Calculated properties

AM05+U predicts that monoclinic K$_2$NiPbO$_4$ (P2/m, #10) (treated as non-magnetic) (remark: doubtful: it includes the strain energy of another functional's geometry) has an energy with respect to the ferromagnetically initialized state of 1730 meV per Ni atom.
MS-B86bl predicts that tetragonal Ni$_5$Pd (P4/mmm, #123) (treated as non-magnetic) (remark: doubtful: it includes the strain energy of another functional's geometry) has an energy with respect to the ferromagnetically initialized state of 96.44 meV per Ni atom.